bare Ru(0001) versus amorphous HfO2 with 6.7 OH per nm², initial uptake of tetrakis(tert-butoxo)hafnium after the inhibitor 3-hexyne (100 Pa; a layer with a one-molecule gap in each cell wherever it stays), precursor at 10 Pa
functional: transition-state theory on rev-vdW-DF2//r2SCAN+rVV10 (no better than guessing on published processes)
remark: this method missed its lab check on sticking probabilities; first steps on ideal surfaces, not a film's selectivity; one patch of a glass that a learned potential made; this approach missed its lab check on selectivity; uptake on Ru(0001) is rough
base-10 logarithm of the uptake rate on Ru(0001) relative to HfO₂ at 150 °C: -18.5
base-10 logarithm of the uptake rate on Ru(0001) relative to HfO₂ at 250 °C: -16.8
base-10 logarithm of the uptake rate on Ru(0001) relative to HfO₂ at 350 °C: -15.3